First-principles data

r²SCAN+rVV10 predicts that Sr-åkermanite (Sr2MgSi2O7) (P-421m) has a mass density of 3.72 g cm⁻³, a formation energy with respect to competing phases of -8 meV/atom and a cohesion energy of 6.23 eV atom⁻¹.